Calculated properties

V2ReRu [P4/mmm] by r2SCAN -> permittivity at 633 nm (ε1) 3.0, permittivity at 633 nm (ε2) 34
intermetallic LaMgAgIn [F-43m] by r2SCAN -> permittivity at 633 nm (ε1) -7.5, permittivity at 633 nm (ε2) 22
intermetallic CaPdZn3 [Cmcm] by r2SCAN -> permittivity at 633 nm (ε1) -18, permittivity at 633 nm (ε2) 12
Ni2InTe3 (nickel indium telluride) [P-3m1] by r²SCAN+rVV10 -> permittivity at 633 nm (ε1) -6.1, permittivity at 633 nm (ε2) 21